Simulation summary

Formula	Symmetry	Method	Fermi-level density of states [per eV per atom]
Mg2V4O9	C2/c	r²SCAN+U	0.14
Sc2Hf2BiSb	I4mm	r²SCAN	0.92
Ru2Ni15Y2	R-3m	r²SCAN	0.97
CaCu2Ga5	Immm	r²SCAN	0.26